| Crystal | Space group | System | Functional | Result |
|---|---|---|---|---|
| La1 O4 Y1 | Cm | - | r2SCAN | lattice thermal conductivity κa at 300 K from r2SCAN BTE calculations 9.18 W/m·K; lattice thermal conductivity along the b axis at 300 K (BTE, r2SCAN) 9.16 W/m·K; c-axis κ_lat at 300 K from first-principles Boltzmann transport (r²SCAN) 6.92 W/m·K; Λ50 at 300 K (phonon BTE, r2SCAN) 33.1 nm; average lattice thermal conductivity κL at 300 K without isotope scattering (Boltzmann transport equation, r2SCAN) 8.47 W/m·K; proportion of heat-carrying phonon scattering due to four-phonon interactions in an r2SCAN BTE calculation at 300 K 4.8 % |
| ordered Hf1.5Ti0.5Ni | Fd-3m | (331) face, no spin | r2SCAN | surface energy per unit area 2.2 J/m2 |
| Co2 Fe6 Mn1 | C2/m | (111) face | r2SCAN | surface energy per unit area 2.5 J/m2 |
| Au2 Sn1 Y1 | Fm-3m | - | r2SCAN | total magnetic moment per atom 0.0 μ_B/atom |